Computed values

Q: What does r2SCAN give for CaMg2Zn2In2 [#166]?
A: The volume is 23 Å³/atom.